Simulation summary

BaPbZr2O6 [Cm], N_O center (site 2 of 4), 1 in 24 by r2SCAN -> M_tot per cell 1 Bohr magnetons, largest on-site spin moment 0.700 Bohr magnetons
Zr5Ni2 [C2/c], (1 0 0) face, 7.6 Å film by LDA -> WF 3.24 eV
Ti5ReMo2 [Pmm2] by BLYP -> density of states within about 0.4 eV of the Fermi energy 1.398 states/eV per atom
AuIn2 [Fm-3m], Ge substituting for Au, 1 in 8 by MACE-MPA-0 (machine-learned potential) -> ΔE_sub 0.97 eV
Rb2Cd2OSeS [P-1] by MACE-MPA-0 (machine-learned potential) -> atomic volume 27.4 Å³ per atom
MgCd4ZnTe6 [P3m1] by PBEsol -> G_Hill 14.04 GPa, VRH Young's modulus 37.82 GPa, elastic modulus C11 60.17 GPa, elastic modulus C12 33.08 GPa
Hf2RuAu6 [C2/m], (0 0 1) face, 6.2 Å film by HSE06 -> density of states within about 0.2 eV of the Fermi energy 0.494 states/eV per atom
TiRu3RhAl3 [P4mm] by r2SCAN -> heat of formation -0.86 eV/atom
La2Rh3PtP4 [C222], neutral Pt-on-Rh antisite (4-fold site), 30-atom cell, from the pure elements by PBEsol -> E_form 0.14 eV
CsTlSe2 [I4/mcm] by PET-MAD-S 1.6 (machine-learned potential) -> heat of formation -0.85 eV/atom
BaCa [P4/nmm], (0 0 1) face, 9.0 Å film by PET-OMat-S (machine-learned potential) -> specific surface energy 0.22 J/m2
Mo2CrWMn2Al2 [P-4m2] by PBEsol -> density of states within about 0.4 eV of the Fermi energy 0.870 states/eV per atom, spin polarization near the Fermi level -30.38 %, largest on-site spin moment 1.524 Bohr magnetons, enthalpy of mixing ΔH_mix from the F-43m end members MoCrMnAl and MoWMnAl 10.17 meV/atom